With DD-RSH-CAM, we obtain for substitutional manganese on the molybdenum site in 2H-molybdenum disulfide (P6_3/mmc, no. 194) (remark: this method missed its lab check) a highest stable charge of 1 e and a lowest stable charge of -2 e.

Calculations on a free-standing 0.8 nm thick (0001) film of MoP (P-6m2) (5 atomic layers, both faces P-terminated, 300 K, current along [1-100]) with RPBE on rescaled r2SCAN geometries (remark: not checked against measurements) yield a ballistic conductance per width (Fermi level shifted by -0.2 eV) of 10.9 G₀/nm, a ballistic conductance per width (Fermi level shifted by -0.1 eV) of 10.8 G₀/nm, a ballistic conductance per width (Fermi level shifted by +0.1 eV) of 5.44 G₀/nm and a ballistic conductance per width (Fermi level shifted by +0.2 eV) of 3.71 G₀/nm.

With r2SCAN with semicore states, we obtain for an O atom (bonded to 1 In, 1 Ga and 1 Zn at 1.82 to 2.07 Å) in amorphous In-Ga-Zn oxide (In:Ga:Zn = 4:2:3) (defect-free, quenched sample 3) (remark: such values missed their lab check; a learned potential made the glass) a quadrupole coupling C_Q of ¹⁷O of 4.25 MHz.

Calculations on the gas-phase reaction SbI3 + NH3 → SbI2(NH2) + HI with ωB97M-V yield a magnitude of the transition state's imaginary frequency of 281 cm-1, a N-H distance in the transition state (breaking bond) of 1.604 Å, a Sb-I distance in the transition state (breaking bond) of 3.802 Å, a I-H distance in the transition state (forming bond) of 1.724 Å and a Sb-N distance in the transition state (forming bond) of 2.065 Å.

Calculations on the reaction F(g) → F(surface) on initially unpassivated copper (111) surface with fluorine adsorbed to an areal density of 18.2 atoms/nm² (in-plane supercell area: 0.66 nm2) with r2SCAN+rVV10 (remark: this method missed its lab check; a rebuilt layer, which a real surface needn't reach) yield a mean reaction energy (from zero up to this coverage) of -3.75 eV.

With optB88-vdW//r2SCAN+rVV10, we obtain for the reaction O-H* + MoOCl4 → O-MoOCl3* + HCl on amorphous Ta2O5 with 4.7 OH per nm² (1.27 nm² cell) (remark: r2SCAN+rVV10 missed its lab check on barriers; a lower path may exist; a proton moves first, over the path's highest saddle; includes a surface proton's move; one patch of a glass that a learned potential made; other bonds change too; the slab has a lower form) an activation barrier (from the adsorbed state) of 0.25 eV.

With HSE06+rVV10 on r2SCAN+rVV10 geometries, we obtain for one W atom on free-standing monolayer 1H-MoSe2 with O in place of one Se of the upper face (remark: the same calculation in r2SCAN+rVV10 missed its lab check; the top is a crossing of two electronic states) an energy relative to the free atom (at the transition state for passing through) of -1.42 eV and an energy relative to an adatom on the pristine sheet (at the transition state for passing through) of 0.14 eV.

With r2SCAN+rVV10, we obtain for the band of the Hf-O stretch of OH bonded to Hf (mixed with the torsion of OH bonded to Hf; 3 modes per cell) on hydroxylated monoclinic HfO2(-111), with 2.3 terminal OH and 2.3 bridging OH per nm² (1.3 nm² cell) (remark: such values missed their lab check in r2SCAN+rVV10) a harmonic wavenumber of the band's lowest mode of 535 cm-1 and a harmonic wavenumber of the band's highest mode of 542 cm-1.

Calculations on H-substituted NiSi2(111) (Si-terminated, one Si → H, site depth 3.0 Å) (H sits at the side of the vacancy, whose formation is included) with r2SCAN+rVV10 on rescaled rev-vdW-DF2 geometries (remark: the same calculation in rev-vdW-DF2 missed its lab check on pure metals) yield a substitution energy (H taken from gaseous ½ H2, Si returned to solid Si) of 1.00 eV and a segregation energy (from the like site 4.6 Å deep, negative if this site is favored) of -0.07 eV.

With r2SCAN ΔSCF, we obtain for an O atom (neighbours In at 2.06 Å (which has 5 O), In at 2.09 Å (5 O), In at 2.11 Å (5 O)) in amorphous mixed oxide of indium, gallium and zinc in the atomic proportions 4:1:1 (pristine structure from quench run 1) (remark: not checked against measurements; a learned potential made the glass) a core-level O 1s binding-energy shift (relative to its element's mean in the defect-free film) of -0.48 eV.

With HSE06 hybrid DFT, we obtain for O vacancy (V_O) in an MIM stack of amorphous HfO2 with W(110) electrodes (distance to the outermost electrode plane 1.3 Å, interface 2, neighbours: 1 Hf, 3 W, sheet density 8.8×10¹³ cm⁻²) (remark: one site in one model; only its sign was checked against measurements) a shift of the electron barrier (positive if the effective work function rises) of 0.03 eV.

With r2SCAN ΔSCF on r2SCAN+rVV10 geometries, we obtain for a surface Ru atom (bonded to 9 Ru, and to Cl and Hf of the adsorbate; level with the adsorbate-free surface's top heavy atom) beside intact adsorbed HfCl4 on bare (0001)-oriented ruthenium surface (surface concentration Γ = 0.99 nm⁻²) (remark: its lab check passed, but had no case like this) a core-level Ru 3d5/2 binding energy (from the Fermi level, calibrated to one measured line) of 279.75 eV, a core-level Ru 3d5/2 binding-energy shift (relative to the substrate's own line) of -0.25 eV, an initial-state part of the Ru 3d5/2 shift (relative to the substrate's own line) of -0.22 eV and a final-state (screening) part of the Ru 3d5/2 shift (relative to the substrate's own line) of -0.03 eV.

Calculations on the removal of one surface atom as GaF3(g) on F/GaN(10-10) with 18.3 F atoms nm⁻² adsorbed on the originally clean surface (in-plane supercell area: 0.99 nm2) with RPBE//r2SCAN+rVV10 (remark: not checked against measurements; a rebuilt layer, which a real surface needn't reach; an upper bound) yield a removal energy (at the easiest site found, with any ligands taken from the surface) of 1.24 eV.

With DFT (PBEsol), we obtain for LiPdH (P4/mmm, no. 123) (at the r2SCAN equilibrium geometry) a mean Fermi velocity of 9.84 ×10⁵ m/s.

Calculations on RhSi (rhodium silicide) (Pnma, no. 62) (Rh excess of 0.2 at.%) with PBEsol + transition-state theory with r2SCAN vibrations (remark: the same calculation in r2SCAN missed its lab check on diffusion in compounds; a lower path may exist) yield a Arrhenius activation energy at 300 °C of the net-transport (not tracer) diffusivity of Rh (along c) of 1.80 eV, a log10 of the net-transport (not tracer) diffusivity of Rh in cm²/s at 100 °C (along c) of -30.2, a log10 of the net-transport (not tracer) diffusivity of Rh in cm²/s at 300 °C (along c) of -21.7 and a log10 of the net-transport (not tracer) diffusivity of Rh in cm²/s at 400 °C (along c) of -19.4.

With HSE06 hybrid DFT, we obtain for a Si atom (bonded to 1 O at 1.69 Å and 3 Si at 2.35 to 2.45 Å; 1.7 Å from the defect's centre; 2.6 Å into the Si from the interface) at a regular Si-Si bond with added S (charge 0; 1.6 Å into the Si from the interface) in a stack of SiO2/Si(001) stack (structure 2) (remark: one small model of the interface; the passivant doesn't stay bonded at the defect; the named bond stays whole, and another breaks) an intrinsic-atomic-orbital (IAO) charge of Si (ground state) of 0.48 e.

Calculations on an unsupported (100) nanosheet comprising 6 cationic layers of antipolar Pbca-ZrO2 (hkl for a 10.1 × 5.3 × 5.1 Å cell, ε_biax = +1.5%, bare) with one-shot HSE06 on r2SCAN+rVV10 orbitals and geometries (remark: not checked against measurements; the k-mesh can miss a band edge) yield an electron affinity (from the bulk band edge, mean of both faces) of 3.12 eV.

Calculations on polar o-HfO2 co-doped on the cation sublattice with In (3.12%) and Ta (3.12%) (unstressed, a single quasi-random Hf30InTaO64 supercell, uniform P reversal in which polar and spacer layers trade places) with HSE06 on r2SCAN+rVV10 geometries (remark: not checked against measurements; may be too low, as this method's own top may lie elsewhere) yield a switching barrier of 38.0 meV per formula unit.

Calculations on gaseous HONO (name: nitrous acid) with ωB97X-D3(BJ) yield a O-H bond length of 0.978 Å, a shortest N-O bond length of 1.177 Å and a longest N-O bond length of 1.367 Å.

Calculations on the ionizing collision of an electron with a free SiHClI molecule producing SiClI + H⁺ + 2e with PBE0-D3(BJ)//ωB97X-D3(BJ) (remark: not checked against measurements) yield a thermochemical threshold energy at 0 K of 15.75 eV.

With rev-vdW-DF2//r2SCAN+rVV10, we obtain for the reaction In* + 3 HCl(g) + CH3CN(g) → In vacancy holding 3 H + InCl3(CH3CN)(g) at a top In atom (originally bonded to 5 O) on clean (111) surface of bixbyite In2O3 (in-plane supercell area: 1.78 nm2) (remark: not checked against measurements; the last uptake includes an O atom's return to its site) an overall reaction energy per atom removed of -2.09 eV.

Calculations on a freestanding Hf0.5Zr0.5O2 membrane with (011) faces and 8 cation layers, derived from the polar oIII polymorph (Pca2_1) (polar axis c, Hf and Zr in alternate planes, at +1.5% biaxial strain, with 1 × (OH⁻ added on the positive face and H⁺ added on the negative face) per 39 Å² cell) with one-shot HSE06 on r2SCAN+rVV10 orbitals and geometries (remark: not checked against measurements; sensitive to the arrangement of H; the k-mesh can miss a band edge) yield an ionisation energy (polarization's positive face) of 7.61 eV, an ionisation energy (polarization's negative face) of 6.16 eV, an electron affinity (polarization's positive face) of 2.79 eV, an electron affinity (polarization's negative face) of 1.33 eV and a calculated band gap (counting any surface states) of 4.82 eV.

Calculations on the etch reaction Rh(s) + Hhfac(g) → Rh(hfac)(g) + 0.5 H2(g) of solid Rh (Fm-3m) with rev-vdW-DF2//r2SCAN+rVV10 (remark: only r2SCAN+rVV10 has a lab check's verdict; a structure isn't fully relaxed; another spin state is close in energy) yield an overall reaction energy per atom removed of 3.85 eV.

With B2GP-PLYP-D3(BJ)//ωB97X-D3(BJ), we obtain for the loss of N2 from W(CO)(N2) to give W(CO) in the gas phase (remark: not checked against measurements; a ground state's spin is unsure) a bond dissociation energy at 0 K of 0.85 eV.